- substitution of HO2⁻ for H2O in aqueous [Al(H2O)6]³⁺ to form [Al(HO2)(H2O)5]²⁺, ligand, in any protonation state: peroxide: DLPNO-CCSD(T)/CBS//B3LYP-D4 plus ωB97M-V/SMD solvation with no outer waters (remark: the same calculation in ωB97M-V/SMD missed its lab check; the method's mean absolute error on like measurements is 9.5 log units) log10 of the binding constant at 25 °C 19.2
- [Sc(H2O)7]³⁺(aq) + H3SiO4⁻(aq) ⇌ [Sc(H3SiO4)(H2O)5]²⁺(aq) + 2 H2O, ligand, in any protonation state: silicate: ωB97M-V/SMD//B3LYP-D4 with 12 explicit outer waters plus a DLPNO-CCSD(T) correction found without them (remark: the same calculation in ωB97M-V/SMD missed its lab check; the method's mean absolute error on like measurements is 2.3 log units) log10 of the binding constant at 25 °C 8.5
- the aqueous equilibrium [Ga(H2O)6]³⁺ + C2H2N3⁻ ⇌ [Ga(C2H3N3)(OH)(H2O)4]²⁺ + H2O, ligand, in any protonation state: 1,2,4-triazole: PBE0-D3(BJ)/SMD//B3LYP-D4 with no outer waters (remark: the same calculation in ωB97M-V/SMD missed its lab check; the method's mean absolute error on like measurements is 8.8 log units) log10 of the binding constant at 25 °C 20.6
- aqueous-phase ligand substitution [Ca(H2O)9]²⁺ + HPO4²⁻ → [Ca(HPO4)(H2O)7] + 2 H2O, ligand, in any protonation state: phosphate: LC-ωPBE-D3(BJ)/SMD//B3LYP-D4 with no outer waters (remark: the same calculation in ωB97M-V/SMD missed its lab check; the method's mean absolute error on like measurements is 8.8 log units) log10 of the binding constant at 25 °C 12.8
- aqueous-phase ligand exchange between [MoF4(H2O)2] and F⁻ yielding [MoF5(H2O)]⁻ + H2O: LC-ωPBE-D3(BJ)/SMD//B3LYP-D4 with no outer waters (remark: the same calculation in ωB97M-V/SMD missed its lab check; the method's mean absolute error on like measurements is 8.8 log units; a structure keeps a stray imaginary mode) log10 of the binding constant at 25 °C 18.1
- aqueous-phase ligand substitution [Zn(H2O)6]²⁺ + H2P2O7²⁻ → [Zn(H2P2O7)(H2O)4] + 2 H2O, ligand, in any protonation state: pyrophosphate: LC-ωPBE-D3(BJ)/SMD//B3LYP-D4 with no outer waters (remark: the same calculation in ωB97M-V/SMD missed its lab check; the method's mean absolute error on like measurements is 8.8 log units) log10 of the binding constant at 25 °C 12.7
- reaction of [Mg(H2O)6]²⁺ with H2PO4⁻ in water to give [Mg(H2PO4)(H2O)5]⁺ and H2O, ligand, in any protonation state: phosphate: ωB97M-V/SMD//B3LYP-D4 with 12 explicit outer waters (remark: this method missed its lab check; the method's mean absolute error on like measurements is 1.8 log units) log10 of the binding constant at 25 °C 1.3, standard Gibbs energy of reaction at 25 °C -7.6 kJ/mol
- the aqueous equilibrium [V(H2O)6]³⁺ + NH3 ⇌ [V(NH3)(H2O)5]³⁺ + H2O: PBE0-D3(BJ)/SMD//B3LYP-D4 with no outer waters (remark: the same calculation in ωB97M-V/SMD missed its lab check; the method's mean absolute error on like measurements is 8.8 log units) log10 of the binding constant at 25 °C 6.8
- aqueous equilibrium [Pb(H2O)6]²⁺ + C2H4O7P2⁴⁻ ⇌ [Pb(C2H4O7P2)(H2O)]²⁻ + 5 H2O, ligand, in any protonation state: 1-hydroxyethane-1,1-diphosphonate: LC-ωPBE-D3(BJ)/SMD//B3LYP-D4 with no outer waters (remark: the same calculation in ωB97M-V/SMD missed its lab check; the method's mean absolute error on like measurements is 8.8 log units) log10 of the binding constant at 25 °C 35.6
- aqueous-phase ligand substitution [Ca(H2O)8]²⁺ + C2H6O7P2²⁻ → [Ca(C2H6O7P2)(H2O)5] + 3 H2O, ligand, in any protonation state: 1-hydroxyethane-1,1-diphosphonate: ωB97M-V/SMD//B3LYP-D4 with 12 explicit outer waters (remark: this method missed its lab check; the method's mean absolute error on like measurements is 1.8 log units) log10 of the binding constant at 25 °C 6.1, standard Gibbs energy of reaction at 25 °C -34.8 kJ/mol
- aqueous equilibrium [La(H2O)9]³⁺ + C6H5O7³⁻ ⇌ [La(C6H5O7)(H2O)6] + 3 H2O, ligand, in any protonation state: citrate: PBE0-D3(BJ)/SMD//B3LYP-D4 with 12 explicit outer waters (remark: the same calculation in ωB97M-V/SMD missed its lab check; the method's mean absolute error on like measurements is 2.2 log units) log10 of the binding constant at 25 °C 11.5
- [Fe(H2O)6]³⁺(aq) + NH3(aq) ⇌ [Fe(NH3)(H2O)5]³⁺(aq) + H2O: ωB97M-V/SMD//B3LYP-D4 with no outer waters (remark: this method missed its lab check; the method's mean absolute error on like measurements is 8.1 log units) log10 of the binding constant at 25 °C 7.2, standard Gibbs energy of reaction at 25 °C -41.0 kJ/mol